{"compound": "KNa₂AcI₆", "space_group": "R3", "system": "neutral native I interstitial, supercell of 30 atoms", "method": "DFT-PBEsol", "net spin moment of the cell [μB]": 1, "largest spin moment on one atom [μB]": 0.373}
{"compound": "dipalladium silicide", "space_group": "P6̄2m", "method": "DFT-PBEsol", "formation energy [eV/atom]": -0.76, "experiment": "formation enthalpy -240 kJ/mol (298 K)"}